Simulation summary

According to DD-r2SCAN + one-dimensional multiphonon theory with HSE06 coupling, Ru_{Si} in 4H-SiC (space group P6₃mc) (Si_h site, net magnetic moment 1 μB when the charge is +1 and 0 μB when it is 0) (remark: such values missed their lab check badly, and real capture can be far faster) has a direct multiphonon capture cross-section at 300 K (hole capture at charge 0) of 9.8e-20 cm².